Calculated properties

With PBE, we obtain for a 2D sheet of W₂ReS₅Se a density of states within about 0.2 eV of the Fermi level of 0.418 states/eV per atom, a spin polarisation near the Fermi level of 31.74 % and a largest spin moment on one atom of 0.530 μB.
With r²SCAN, we obtain for a 2D sheet of NaScI₄ (sodium scandium iodide) a computed band gap of 1.89 eV.
With HSE06, we obtain for PbMg₃S₄ (lead magnesium sulfide) in No. 160 (pressurized to 4 GPa) a computed band gap of 2.13 eV.
Calculations on Hf2P in P-62m with SevenNet-0 (machine-learned potential) yield a lowest optical phonon at the zone centre (negative if imaginary) of 52.07 cm⁻¹.
Calculations on Co₄B₃ (cobalt boride) in No. 15 with PET-OMat-S (machine-learned potential) (remark: without LO-TO splitting) yield a highest zone-center phonon of 721 cm⁻¹.
With PBEsol, we obtain for LaBiAl₂O₆ (lanthanum bismuth aluminum oxide) in No. 121 (remark: without LO-TO splitting) a highest zone-center phonon of 741 cm⁻¹.
Calculations on a 2D sheet of Sn₆MgZnO₈ (tin magnesium zinc oxide) (both in-plane lattice constants changed by +4%) with PBEsol yield an energy relative to the unstrained cell of 26.14 meV/atom and a mean in-plane stress, positive in tension of 2.772 N/m.
With PBE+U, we obtain for Ba5Eu2Pd13 in P-3m1 a magnetic moment of 0.71 μB per atom.